compound; symmetry; theory; real part of the dielectric function at 633 nm; Im(ε) at 633 nm
ScPtAu₂; I4/mmm; r²SCAN; 15; 25
YMg2Zn; F-43m; r²SCAN; -0.15; 20